First-principles data

| Formula | Symmetry | Case | Theory | Result |
|---|---|---|---|---|
| (010)-oriented monoclinic SrLaO4 surface | No. 8 | d_slab = 6.1 Å | r²SCAN | mean nearest-neighbor separation 1.966 Å; slab thickness d between the centres of the outermost atoms 4.130 Å; shortest interatomic distance 1.344 Å |
| monoclinic HfZr3S8 | No. 10 | two-dimensional structure, 2 monolayers | r2SCAN+D3(BJ) | mean nearest-neighbor separation 2.554 Å; thickness d from the bottommost to the topmost atom 8.756 Å; average spacing between adjacent layers 5.866 Å |